formula	symmetry	system	theory	remark	result
Hf2S3Se3Sn	P3m1	-	LDA	-	calculated gap between filled and empty levels 0.101 eV
As5GaIn7Sb3	Pm	neutral As-on-Sb antisite (site 2 of 3), 32-atom cell, from the pure elements	SOGGA	doubtful: it includes the strain energy of another functional's geometry	formation energy -0.19 eV